Computed values

With LAK, we obtain for substitutional Nb on the Hf site in an a-HfO₂/a-SiO₂ stack between TiN(001) electrodes with an excess of 1.7 O per nm² (2.6 Å from the electrode's outer plane at interface 1 (with the amorphous HfO₂), at a site bonded to 1 N + 6 O, 8.6×10¹³ per cm²) (remark: one site in one model) a defect-to-electrode electron transfer (Bader charge analysis) of -0.02 and a QTAIM atomic charge of Nb of 2.48 e.

Calculations on substitutional Sr_Hf in a Mo(110)/m-HfO₂(010)/Mo(110) stack with 5.6 excess O atoms per nm² (2.9 Å from the electrode's outer plane at interface 1, at a site bonded to 7 O, 9.4×10¹³ per cm²) with r2SCAN (remark: one site in one model) yield a defect-to-electrode electron transfer (Bader charge analysis) of -0.84, a d_min of the Sr atom (bond to O) of 2.330 Å and a QTAIM atomic charge of Sr of 1.57 e.